First-principles data

[r²SCAN+rVV10] bare Ta(110), reaction [C6H5N]H* + HfCl4 → [C6H5N]HfCl3* + HCl at a full inhibitor layer of aniline (bound by aniline → C6H6N* + ½ H2; 2.4 per nm²), 1.23 nm² cell: r‡(H–Cl) for the reacting atoms = 1.35 Å, r‡(Hf–N) for the reacting atoms = 2.20 Å, r‡(N–H) for the reacting atoms = 1.97 Å, r‡(Hf–Cl) for the reacting atoms = 3.02 Å
[r²SCAN+rVV10] amorphous TiO2 with 4.1 OH per nm², reaction O-H* + TiCl4 → O-TiCl3* + HCl at a full inhibitor layer of acetylacetone (enol) (bound by Hacac + OH* → C5H7O2* + H2O; 2.0 per nm²), less one molecule per cell,, 1.46 nm² cell (remark: one patch of a glass that a learned potential made): r‡(H–Cl) for the reacting atoms = 1.49 Å, r‡(Ti–O) for the reacting atoms = 1.81 Å, minimum reacting O-H separation at the transition state among 3 = 0.99 Å, reacting O-H distance at the transition state, longest of 3 = 1.75 Å, r‡(Ti–Cl) for the reacting atoms = 2.83 Å
[r²SCAN+rVV10] clean tungsten (110) surface, reaction [C3H2N2]H* + HfCl4 → [C3H2N2]HfCl3* + HCl at a full inhibitor layer of imidazole (bound by imidazole → C3H3N2* + ½ H2; 6.1 per nm²), simulation cell cross-section 1.48 nm²: r‡(H–Cl) for the reacting atoms = 1.32 Å, r‡(Hf–N) for the reacting atoms = 2.12 Å, r‡(N–H) for the reacting atoms = 2.17 Å, r‡(Hf–Cl) for the reacting atoms = 2.93 Å
[r²SCAN+rVV10] a-Si3N4 with 4.3 NH2/nm² and 4.3 NH/nm², reaction [C8H17O3P]H* + MoO2Cl2 → [C8H17O3P]MoO2Cl* + HCl at a full inhibitor layer of octylphosphonic acid (bound by OctPO3H2 + NH2* → PC8H18O3* + NH3; 4.3 per nm²), less one molecule per cell,, simulation cell cross-section 1.16 nm² (remark: an unconfirmed saddle; one patch of a glass that a learned potential made; the reference layer relaxed to a lower form; the slab has a lower form): r‡(H–Cl) for the reacting atoms = 1.40 Å, r‡(Mo–O) for the reacting atoms = 2.19 Å, r‡(O–H) for the reacting atoms = 1.41 Å, r‡(Mo–Cl) for the reacting atoms = 3.05 Å
[r²SCAN+rVV10] amorphous Al2O3 surface bearing 7.2 OH groups per nm², reaction O-H* + WOCl4 → O-WOCl3* + HCl at a full inhibitor layer of (dimethylamino)trimethylsilane (bound by SiMe3(NMe2) + H* → SiC3H9* + C2H7N; 2.7 per nm²), less one molecule per cell,, simulation cell cross-section 1.11 nm² (remark: one patch of a glass that a learned potential made; the slab has a lower form): r‡(H–Cl) for the reacting atoms = 1.49 Å, r‡(W–O) for the reacting atoms = 1.90 Å, r‡(O–H) for the reacting atoms = 1.32 Å, r‡(W–Cl) for the reacting atoms = 2.72 Å
[r²SCAN+rVV10] OH-terminated wz-CoO(0001), 5.7 bridge-bonded OH per nm², a model for cobalt's native oxide, reaction O-H* + MoO2Cl2 → O-MoO2Cl* + HCl at a full inhibitor layer of aniline (bound by aniline + OH* → C6H6N* + H2O; 3.6 per nm²), less one molecule per cell,, simulation cell cross-section 1.40 nm² (remark: the reference layer relaxed to a lower form): r‡(H–Cl) for the reacting atoms = 1.68 Å, r‡(Mo–O) for the reacting atoms = 1.89 Å, r‡(O–H) for the reacting atoms = 1.10 Å, r‡(Mo–Cl) for the reacting atoms = 3.35 Å
[r²SCAN+rVV10] amorphous SiO2 with 4.1 OH per nm², reaction O-H* + MoO2Cl2 → O-MoO2Cl* + HCl at a full inhibitor layer of benzoic acid (bound by PhCOOH + OH* → C7H5O2* + H2O; 3.4 per nm²), 1.45 nm² cell (remark: one patch of a glass that a learned potential made; the slab has a lower form): r‡(H–Cl) for the reacting atoms = 1.38 Å, r‡(Mo–O) for the reacting atoms = 2.03 Å, r‡(O–H) for the reacting atoms = 1.47 Å, r‡(Mo–Cl) for the reacting atoms = 2.72 Å
[r²SCAN+rVV10] amorphous MoO3 with 4.1 × 10¹⁴ OH/cm² (model of Mo native oxide), reaction O-H* + MoCl5 → O-MoCl4* + HCl at a full inhibitor layer of bis(dimethylamino)dimethylsilane (bound by SiMe2(NMe2)2 + H* → SiC4H12N* + C2H7N; 2.0 per nm²), less one molecule per cell,, simulation cell cross-section 1.46 nm² (remark: one patch of a glass that a learned potential made; the reference layer relaxed to a lower form): r‡(H–Cl) for the reacting atoms = 1.32 Å, r‡(Mo–O) for the reacting atoms = 1.76 Å, r‡(O–H) for the reacting atoms = 1.64 Å, r‡(Mo–Cl) for the reacting atoms = 3.45 Å